| crystal | symmetry | theory | result |
|---|---|---|---|
| triclinic Nb₂CoBaO₈ | #2 | r2SCAN+U | conduction-band effective mass along b 9.3 m0 |
| InGa2AlSe6 | C2/c | r2SCAN+rVV10 | effective mass of conduction electrons along a direction inclined 6° to the reciprocal lattice vector a* 0.11 m0; conduction-band effective mass along b 0.14 m0; m_e* at 6° from c 0.15 m0 |
| Er2NCl3 | C2/m | r2SCAN+rVV10 | conduction-band effective mass along b 0.83 m0; electron mass 15° off the a-axis 1.4 m0; electron m* at 15° relative to the a–b plane normal 4.4 m0 |
| orthorhombic Co₃La₄O₉ | #62 | r2SCAN+U | electron effective mass m_e* along the c direction 1.2 m0; electron effective mass along the a axis 1.4 m0; conduction-band effective mass along b 11 m0 |
| monoclinic VNp₃K₂O₁₂ | #12 | r2SCAN meta-GGA | m_e* at 9° from c 1.6 m0; conduction-band effective mass along b 4.0 m0; effective mass of conduction electrons along a direction inclined 9° to the reciprocal lattice vector a* 4.3 m0 |
| triclinic Pr(NO₃)₃·6H₂O | #2 | r2SCAN+rVV10 | electron mass 9° off the a-axis 14 m0; effective electron mass at 20° to the b* axis 32 m0; m_e* at 18° from c 40 m0 |
| monoclinic Al₂InBa₃O₈ | #12 | r2SCAN meta-GGA | electron effective mass along the a axis 4.0 m0; conduction-band effective mass along b 6.2 m0 |
| rhombohedral Ru₃Zr₂Sb₂ | #160 | r2SCAN meta-GGA | ab-plane effective electron mass 3.4 m0; electron effective mass m_e* along the c direction 2.2 m0 |
| orthorhombic Ag₂K₂GeSe₄ | #70 | r2SCAN+rVV10 | electron effective mass m_e* along the c direction 0.19 m0; conduction-band effective mass along b 0.23 m0; electron effective mass along the a axis 0.32 m0 |
| trigonal LiAsTeO₆ | #163 | r2SCAN meta-GGA | ab-plane effective electron mass 0.42 m0; electron effective mass m_e* along the c direction 0.77 m0 |
| monoclinic DyNd₂Na₃Te₆ | #12 | r2SCAN+rVV10 | conduction-band effective mass along b 0.40 m0; electron effective mass along the a axis 0.40 m0; m_e* (⊥ ab) 0.58 m0 |
| monoclinic ZrNa₂TeS₂ | #12 | r2SCAN meta-GGA | electron mass 3° off the a-axis 0.60 m0; electron m* at 3° relative to the a–b plane normal 1.5 m0; conduction-band effective mass along b 3.3 m0 |
| tetragonal EuSrH₂I₂ | #99 | r2SCAN+rVV10 | ab-plane effective electron mass 0.53 m0; electron effective mass m_e* along the c direction 0.31 m0 |
| rhombohedral Ba₂AlNbO₆ (barium aluminum niobate) | #166 | r2SCAN meta-GGA | ab-plane effective electron mass 1.4 m0; electron effective mass m_e* along the c direction 0.89 m0 |
| rhombohedral Al₇S₁₀ | #155 | r2SCAN meta-GGA | ab-plane effective electron mass 1.6 m0; electron effective mass m_e* along the c direction 0.51 m0 |
| rhombohedral Ga₂CaSb₂O₇ | #155 | r2SCAN meta-GGA | ab-plane effective electron mass 0.62 m0 |
| Ba2Cu3O4F2 | I4/mmm | r2SCAN meta-GGA | ab-plane effective electron mass 0.76 m0 |
| orthorhombic Rb₃AsSe₄ | #62 | r2SCAN+rVV10 | conduction-band effective mass along b 0.45 m0; electron effective mass along the a axis 1.3 m0; electron effective mass m_e* along the c direction 1.5 m0 |
| tetragonal NdSF | #129 | r2SCAN meta-GGA | ab-plane effective electron mass 0.31 m0; electron effective mass m_e* along the c direction 0.93 m0 |
| monoclinic Sn₂InYBr₈ | #10 | r2SCAN+rVV10 | conduction-band effective mass along b 0.39 m0; m_e* at 5° from c 1.7 m0; effective mass of conduction electrons along a direction inclined 5° to the reciprocal lattice vector a* 6.3 m0 |
| hexagonal Tl₃CO₃F | #176 | r2SCAN meta-GGA | ab-plane effective electron mass 0.65 m0; electron effective mass m_e* along the c direction 2.1 m0 |
| rhombohedral GaCoO₃ | #148 | r2SCAN+U | ab-plane effective electron mass 2.5 m0; electron effective mass m_e* along the c direction 1.5 m0 |
| triclinic C₂₆H₂₈CoN₆O₈ | #2 | r2SCAN+rVV10 | electron effective mass along an axis tilted 5 degrees from [11̄1̄] 8.8 m0; electron effective mass along an axis tilted 32 degrees from [011̄] 13 m0; electron mass 18° off the a-axis 30 m0 |
| trigonal PdFeSbO₆ | #163 | r2SCAN+U | ab-plane effective electron mass 2.9 m0; electron effective mass m_e* along the c direction 4.0 m0 |
| orthorhombic KNdC₂O₆ | #31 | r2SCAN meta-GGA | conduction-band effective mass along b 1.6 m0; electron effective mass along the a axis 1.8 m0; electron effective mass m_e* along the c direction 4.8 m0 |
| orthorhombic copper(II) tantalate | - | r2SCAN meta-GGA | conduction-band effective mass along b 1.4 m0; electron effective mass m_e* along the c direction 1.6 m0; electron effective mass along the a axis 3.6 m0 |
| triclinic C₁₆H₃₀N₄O₂S₂ | #2 | r2SCAN+rVV10 | effective mass of conduction electrons along a direction inclined 4° to the reciprocal lattice vector a* 2.4 m0; electron effective mass along an axis tilted 8 degrees from [011] 4.6 m0; effective electron mass at 31° to the b* axis 8.0 m0 |
| RbNa2Au3P2 | R-3m | r2SCAN meta-GGA | ab-plane effective electron mass 0.20 m0; electron effective mass m_e* along the c direction 0.56 m0 |
| monoclinic UTlBr₆ | #9 | r2SCAN+rVV10 | electron effective mass along the a axis 3.9 m0; conduction-band effective mass along b 5.5 m0 |
| monoclinic ScTm₂Na₃Te₆ | #12 | r2SCAN+rVV10 | conduction-band effective mass along b 0.47 m0; electron mass 4° off the a-axis 0.50 m0; electron m* at 4° relative to the a–b plane normal 0.87 m0 |
| orthorhombic V₄Y₃TbO₁₆ | #21 | r2SCAN meta-GGA | electron effective mass along the a axis 1.0 m0; conduction-band effective mass along b 1.4 m0; electron effective mass m_e* along the c direction 1.4 m0 |
| tetragonal CuCmOS | #129 | r2SCAN meta-GGA | ab-plane effective electron mass 0.28 m0; electron effective mass m_e* along the c direction 0.43 m0 |